Simulation summary

| Formula | Symmetry | Method | Result |
|---|---|---|---|
| cubic Sc2OsGa | No. 225 | DFT (r2SCAN) | bulk modulus B_0 134 GPa |
| α-Al | - | DFT (r2SCAN) | magnetization M 0.00 Bohr magnetons per atom |
| orthorhombic NbNi2Te2 | No. 62 | r2SCAN+rVV10 | calculated density 7.78 g/cm³; E_hull (compound itself excluded from the hull) 7 meV/atom; cohesive energy per atom 4.72 eV atom⁻¹; electronic DOS g(E_F) 0.54 per eV per atom |
| cubic LiCo3Al4 | No. 229 | DFT (r2SCAN) | ΔH_f -0.40 eV atom⁻¹ |